Calculated properties

[G0W0@r2SCAN] Al2SeS in P2/m: calculated G0W0 band gap = 2.60 eV
[our DFT code (PBEsol)] SiO2: α-quartz with 1 O and 1 P added, and 1 Si removed, in charge state +1, structure 4bde89: energy relative to the initial configuration = -0.15 eV
[VASP (PBE, k-mesh)] NV⁻ in 3C-SiC with cap Ge+Ge+Ge at (−2, −2, +0.5)% strain: ZPL energy = 1.002 eV, radiative decay lifetime = 97.0 ns, z component of the Stark dipole = 1.65 D
[r2SCAN+rVV10] cubic Rb3Sb in Fm-3m, (111) surface: ionisation energy = 2.00 eV [experimental value: Rb3Sb (P63/mmc): ionisation energy 2.2 eV (film, effective photoemission threshold of photocathode)]
[r2SCAN+rVV10] ScPd2Pb in Fm-3m, (111) surface: E_surf = 1.48 J/m2
[PBEsol] B1 lanthanum bismuthide: net magnetic moment μ = 0.00 Bohr magnetons per atom
[r2SCAN] Ir3Zr5Si in P63/mcm, no. 193: volume per atom = 18.7 A^3/atom
[r2SCAN+rVV10] La8Ca3N9H2 in P-1, no. 2: volume per atom = 17.8 A^3/atom
[r2SCAN+rVV10] HfPtPb in Cmcm, (010) surface: E_surf = 0.28 J/m2
[our DFT code (LDA)] H in Ir with 50 ppm of Ti impurities (−1.5 GPa, 600 °C) (remark: positive pressure is hydrostatic tension): hopping barrier = 0.520 eV, binding energy of the trap = 0.133 eV, common logarithm of the apparent diffusivity in square meters per second = -9.660, common logarithm of the apparent Sieverts' law solubility coefficient in mol/(m³ √Pa) = -4.31
[r2SCAN+rVV10] double perovskite CuCs2SbCl6: calculated band gap E_g = 0.83 eV [experimental value: CuCs2SbCl6 (double perovskite, Fm-3m): optical gap 1.5 eV (film, 298 K, direct, UV-Vis Tauc plot)]
[r2SCAN+rVV10] AuCuI2 in Cmme, no. 67: calculated band gap E_g = 1.43 eV
[r2SCAN] NpGe3 in P4/mmm: maximum local magnetic moment = 3.36 μB, saturation magnetization = 0.00 T, magnitude of the spin polarisation P at the Fermi energy = 0.0 %, energy by which FM order is favored over the best competing order = -170.5 meV per magnetic atom
[r2SCAN] Al4ErLa in F-43m, no. 216: volume per atom = 21.1 A^3/atom
[r2SCAN] Al4LaC3N in Cm, no. 8, He interstitial (He_i): binding energy of a single interstitial He atom = -1.85 eV, relaxation volume Ω_rel of an interstitial helium atom = 3.5 Å^3, change in total magnetization of the cell upon insertion of one He atom = 0.00 μB
[r2SCAN] Na2Zn(SeO4)2·2H2O in P-1: ρ_calc = 3.52 g/cm3, E_compound − E_competing phases = -11 meV per atom, cohesive energy per atom = 3.67 eV per atom